DFT results

r2SCAN+rVV10 predicts that a shorted metal-ferroelectric-metal structure of Pca2_1 HfO$_2$(001) with W(110) as top and bottom electrodes (8 cation planes thick, bcc W strained to fit the film, abrupt single-domain model, polarization counted from cubic fluorite, with 1/2 H added for each outermost cation at its top interface, polarized away from the top interface, at the interface that the polarization points away from) (remark: not checked against measurements) has a N$_{contacts}$/A for Hf(film)–W(electrode) of 25.5 per nm², a closest Hf(film)···W(electrode) contact of 2.92 Å and a mean interfacial bond length between film Hf and electrode W of 3.42 Å. r2SCAN on HSE06 geometries predicts that Ni$_{C}$ in cubic diamond (carbon) (charge -1, spin 3/2, about Td symmetry, nucleus: Ni with 4 C at 1.77 Å, part of the defect and with the most spin) (remark: not checked against measurements) has a NQCC of ⁶¹Ni of 0.00 MHz.